Compound; System; Theory; Remark; r(Cl-Zr) at the TS, bond formed [angstrom]; r(Sn-F) at the TS, bond formed [angstrom]; tin-chlorine distance in the transition-state geometry, for the bond that breaks [angstrom]; Fluorine-zirconium distance in the transition-state geometry, for the bond that breaks [angstrom]; Lower bound on the magnitude of the transition-state imaginary frequency [cm⁻¹]
β-ZrF4(100) carrying one extra ZrF4 formula unit; ligand transfer F* + SnCl4 → Cl* + SnFCl3, which hands Cl to the added Zr atom (originally bonded to 6 F), 1.54 nm² cell; r²SCAN+rVV10; the saddle may be that of another motion; 2.36; 2.05; 4.06; 2.16; 29